Relaxed structures from a DFT study of these cases:
- interstitial C in Ni2Al3 (P-3m1)
- a neutral Al vacancy in Ni2Al3 (P-3m1); the lowest of the inequivalent Al sites
- C trapped at a vacancy of Al in Ni2Al3 (P-3m1); the lowest of the inequivalent Al sites
- a neutral Ni vacancy in Ni2Al3 (P-3m1)
- C trapped at a vacancy of Ni in Ni2Al3 (P-3m1)
- C migration by the interstitial mechanism in Ni2Al3 (P-3m1)

They can include metastable forms, forms that only their symmetry keeps from distorting, and reference structures, such as a clean host or a free molecule. Many lattices were held, and may come from another functional. Learned potentials proposed many of the starting structures, and made any amorphous part.

A supercell (54 Al, 1 C and 36 Ni atoms), relaxed in r2SCAN:
91
Lattice="-6.0015 3.465 -9.7319 -6.0015 -3.465 9.7319 0 6.93 9.7319" pbc="T T T"
Al -5.971 3.495 -4.747
Ni -8.015 2.3 -4.161
Ni -4 2.257 -4.094
Ni -6.047 5.828 -4.076
Al -4.001 4.537 -3.172
Al -8.037 4.613 -3.155
Al -6.011 1.125 -3.147
Al -1.989 1.125 -3.147
Al -7.992 2.307 -1.739
Al -3.999 2.301 -1.684
Al -6.04 5.745 -1.672
Ni -10.001 1.158 -0.784
Ni -5.993 1.152 -0.71
Ni -2.006 1.151 -0.709
Ni -7.997 4.623 -0.72
Ni -4 4.656 -0.711
Ni -5.968 8.068 -0.723
Al -4 -0.004 0.01
Al -5.986 3.468 -0.002
Al -2.014 3.468 -0.002
Al -7.998 6.935 0.029
Al -3.999 6.933 0.069
Ni -7.991 2.317 0.673
Ni -4 2.299 0.734
Ni -6.01 5.779 0.74
Al -10.001 1.199 1.541
Al -6.019 1.158 1.71
Al -1.982 1.158 1.711
Al -8.003 4.598 1.711
Al -4 4.616 1.721
Al -5.972 8.118 1.725
Al -11.94 2.246 3.142
Al -8.063 2.247 3.142
Al -10.001 -0.947 3.203
Al -4 2.299 3.155
Al -6.012 5.796 3.153
C -10.001 1.414 3.493
Ni -8.02 4.568 4.14
Ni -6.061 1.152 4.151
Ni -1.94 1.152 4.152
Ni -4.001 4.63 4.151
Ni -5.967 8.153 4.158
Al -10.002 3.271 4.684
Al -4.001 0.001 4.845
Al -5.984 3.47 4.827
Al -2.017 3.47 4.828
Al -8 6.921 4.84
Al -4 6.929 4.829
Al -8.032 0.03 4.984
Ni -5.988 -1.164 5.571
Ni -4.001 2.298 5.566
Ni -10.003 5.679 5.577
Ni -6.004 5.78 5.569
Ni -1.997 5.781 5.569
Ni -7.956 2.364 5.656
Al -10.002 8.065 6.539
Al -5.966 1.148 6.577
Al -4 4.626 6.568
Al -7.943 4.671 6.564
Al -0.058 4.671 6.564
Ni -10.003 3.425 7.186
Al -6.01 -1.158 7.994
Al -4 2.338 8.023
Al -10.002 5.811 8.027
Al -5.984 5.764 8.032
Al -2.016 5.765 8.032
Al -7.962 2.28 8.06
Ni -6.005 1.157 9.013
Ni -8.032 4.603 9.009
Ni -4 4.62 9.022
Al -4 0.012 9.67
Al -7.991 6.927 9.692
Al -6.004 3.469 9.762
Ni -6.011 -1.148 10.405
Ni -4 2.295 10.442
Ni -7.991 2.314 10.472
Ni -10.001 5.81 10.466
Ni -6.003 5.779 10.454
Ni -1.996 5.778 10.454
Al -5.999 1.133 11.443
Al -4 4.608 11.446
Al -8.029 4.653 11.457
Al -7.99 2.331 12.885
Al -4 2.291 12.881
Al -6.02 5.775 12.89
Al -1.98 5.775 12.89
Ni -5.983 1.104 13.872
Ni -4 4.608 13.866
Ni -8.034 4.688 13.89
Al -6.002 3.456 14.571
Al -6.009 3.461 19.426
